cubic In2O3 (space group Ia-3) in which Nb replaces 3.12% of the In atoms (9.5×10²⁰ cm⁻³), periodic array of neutral dopants, site beside 6 O, at the undoped r2SCAN lattice, site symmetry 2, no spin-orbit coupling | HSE06 on r2SCAN geometries (remark: not checked against measurements; another form is close in energy, and other methods may prefer it; its carriers just fill a band of the ordered array, and might be free in a random alloy) | mean energy of the second-lowest Nb d level in the conduction band (above the valence band edge): 4.97 eV | bottom of the second-lowest Nb d level in the conduction band (above the valence band edge): 4.95 eV | top of the second-lowest Nb d level in the conduction band (above the valence band edge): 4.99 eV | filling of the second-lowest Nb d level in the conduction band: 0.0 % | share on Nb of the second-lowest Nb d level in the conduction band: 28 %